First-principles data

TiMo (space group Cmmm), (010) surface, 6.9 Å film by GGA-PBEsol → N(E) within ~0.2 eV of EF 1.198 states/eV per atom
NaYS2 (space group R-3m, No. 166), neutral yttrium vacancy defect, calculated in a cell of 28 atoms by GGA-PBEsol (remark: doubtful: the moment doesn't fit the electron count, so bands are partly filled on this k-mesh) → net μ_spin per cell 2.567 Bohr magnetons, maximum local spin moment 0.202 Bohr magnetons
BiSbSTe2 (space group R3m, No. 160), two-dimensional structure, 2-layer by MACE-MPA-0+D3(BJ) (machine-learned potential) → cleavage energy Ecl 0.48 J m-2
Sr2CaMgC4O12 (space group Pm, No. 6) by r²SCAN → mean atomic volume 11.7 Å³ per atom
ordered In0.5Ga0.5As (11-20) (space group P3m1, No. 156), 10.4 Å thin film by PET-OMAD-S (machine-learned potential) → surface formation energy 0.47 J m-2
chalcopyrite CdGeAs2 (110) (space group I-42d, No. 122), 4.2 Å thin film by GGA-PBEsol → average nearest-neighbor distance 2.420 Å, vertical distance between the film's topmost and bottommost nuclei 3.218 Å, min. internuclear distance 2.360 Å
ZrTaB2 (space group R-3m, No. 166) by GGA-PBE → N(E) within ~0.2 eV of EF 0.361 states/eV per atom, avg. Fermi velocity vF 6.827 10⁵ m/s, Voigt–Reuss–Hill shear modulus 121.9 GPa, E_VRH 304.7 GPa, elastic constant C11 353.1 GPa, elastic constant C12 110.3 GPa
α-quartz SiO2, gallium-on-silicon substitution, site fraction 1/9 by PBEsol+D3(BJ) (remark: doubtful) → net μ_spin per cell 0.090 Bohr magnetons, maximum local spin moment 0.086 Bohr magnetons
Ga2NP (11-20) (space group P3m1, No. 156), 7.1 Å thin film by PBEsol+D3 → E_vac − E_CBM 4.37 eV
GaAlInP3 (11-20) (space group P3m1, No. 156), 5.9 Å thin film by PBEsol+D3(BJ) → calculated direct gap Eg,dir 0.647 eV
AlTaO4 (space group C2/m, No. 12), neutral tantalum-on-aluminum antisite defect, 36-atom supercell, elemental reference states by LDA (remark: doubtful: it includes the strain energy of another functional's geometry) → formation energy 2.80 eV
t-Te (0001), 9.9 Å thin film by GGA-PBEsol → surface formation energy 0.49 J m-2